HSE06 run on wurtzite AlN in P63mc, Ta on Al's site, charge +1, spin 1/2, about Cs symmetry, nucleus: Al with 4 N at 1.87 to 1.89 Å, 3.22 Å from the atom with the most spin, mean of 2 alike (remark: the isotropic part lacks core polarization) finished: ²⁷Al principal hyperfine constant Aii (smallest in magnitude) = 6.79 MHz, ²⁷Al principal hyperfine constant Aii (middle in magnitude) = 7.66 MHz, largest-magnitude principal value of the ²⁷Al hyperfine tensor = 10.0 MHz